Sc4Ir2ZnGa (space group R-3m) by r2SCAN meta-GGA → first-neighbor distance r(Sc–Ir) 2.81 Å, first-neighbor distance r(Sc–Zn) 2.81 Å, first-neighbor distance r(Sc–Ga) 2.83 Å
sumanene (C21H12) by r2SCAN+rVV10 → first-neighbor distance r(C–H) 1.08 Å, first-neighbor distance r(C–C) 1.38 Å